When interstitial H near the interface of amorphous Al2O3 on β-Ga2O3(-201) (host a-Al2O3, depth from interface 2: 1.2 Å, bonded neighbors: 1 O at q = +1, 1 Ga at q = -1) is calculated with r²SCAN (remark: one site in one model; a metastable level in HSE06; the same calculation in HSE06 missed its lab check), the transition level above valence band of β-Ga2O3 (0/-1) is 1.43 eV.